Computed values

We ran DFT (r2SCAN) on BaGa3 (space group P63/mmc) and found that its density of states within about 0.2 eV of the Fermi level is 0.572 states/eV per atom.
We ran DFT-PBEsol on a (101)-cut slab of ZrRh5Al4 (about 9 Å thick, orientation given in the ordered crystal's axes, with magnesium in place of the outermost aluminum) and found that its density of states within about 0.2 eV of the Fermi level is 0.480 states/eV per atom.
When a neutral Nb-site vacancy (site 1 of 5) in Nb12Pd3In (space group Pmmm) (32-atom cell, chemical potentials of the pure elements) is calculated with rev-vdW-DF2 (remark: doubtful: it includes the strain energy of another functional's geometry), the defect formation energy is 2.63 eV.
When the (110) surface of Ag2SbTe2Se (space group Cmc21) (12.4 Å film) is calculated with DFT (r2SCAN), the work function is 5.26 eV.
When WRu3Si2 (space group P4/mmm) is calculated with DFT (LDA), the bulk modulus is 313 GPa.
We ran DFT-PBEsol on TiAuAl (space group I4mm) and found that its density of states within about 0.2 eV of the Fermi level is 0.549 states/eV per atom and its mean Fermi velocity is 3.965 10⁵ m/s.
When a neutral Se antisite on the S site (next to 1 Hf and 2 Pt) in HfPt3S2Se6 (space group Cm) (24 atoms/cell) is calculated with PBE0, the calculated widest gap near the Fermi level is 1.205 eV and the calculated gap between filled and empty levels is 1.205 eV.
We ran DFT (r2SCAN) on a (001) slab of BiF2Cl (space group Cmcm) (14.3 Å thick film) and found that its surface energy is 0.34 J/m2.
When H substituting for O (4-fold site) in bridgmanite (MgSiO3) (space group Pnma) (1 in 24) is calculated with DFT (r2SCAN), the substitution energy is 7.30 eV.
We ran DFT-PBEsol on Sc2Ni2Zn (space group Immm) and found that its bulk modulus is 118 GPa.
We ran DFT (r2SCAN) on Mg3La3Cu3As2P4 (space group Cm) (remark: doubtful) and found that its mean electron mass is 0.51 m_e.
We ran DFT (r2SCAN) on a neutral Na antisite on the Ga site in NaIn2GaI4 (space group P2/m) (32-atom cell, chemical potentials of the pure elements) and found that its defect formation energy is -2.34 eV.